At the PBEsol at r2SCAN's lattice level, a S–N defect pair (S<sub>O</sub>–N<sub>O</sub>) in ZnO (charge -1, C1 symmetry) shows an average N–Zn bond length over 4 bonds to the defect N of 1.900 Å.